First-principles data

Crystal  Symmetry  System  Method  Result  experimental value
Sr8Ni4O15  Pmmm, No. 47  -  r2SCAN+U  ΔE_f -2.25 eV per atom  -
LaPt5Al2  I4/mmm, No. 139  -  r2SCAN  ΔE_f -1.05 eV per atom  -
BaMgSn2Se6  C2/m, No. 12  -  r2SCAN  mean atomic volume 31.0 Å^3/atom  -
Lu2NiO5  Pbam, No. 55  -  r2SCAN+U  mean atomic volume 11.7 Å^3/atom  -
Co2Ga3  P4/mmm  -  r2SCAN  bulk modulus K 127 GPa  -
Hf2VRu3  P-3m1, No. 164  (11-20) surface plane  r2SCAN  surface energy γ 2.42 J/m2  -
FeCoAs  F-43m, No. 216  -  r2SCAN  magnetization M 1.33 μB per atom  -
Bi4GeSe4  P-3m1, No. 164  -  r2SCAN+D4  ΔE_f -0.26 eV per atom  -
CsCl-type CsI  Pm-3m  -  r2SCAN  theoretical E_g^dir 4.60 eV  band gap 6.1 eV (CsCl type)
Cu2SiO3  P21, No. 4  -  r2SCAN  ΔE_f -1.71 eV per atom  -
YV5Co3  Pmmm  -  r2SCAN  ρ 6.77 g cm⁻³; energy above the convex hull of competing phases 45 meV/atom; cohesive energy of the solid 4.73 eV per atom; total DOS at the Fermi energy 0.56 per eV per atom  -
Nb5B3  P2/m, No. 10  -  r2SCAN  magnetization M 0.00 μB per atom  -